Task: estimate the rev-vdW-DF2 result for atomic Cl adsorbed on bare Cu(100) (coverage 0.99 per nm²).
Answer: shortest bond length between an Cl atom of the adsorbate and an Cu atom of the surface 2.48 Å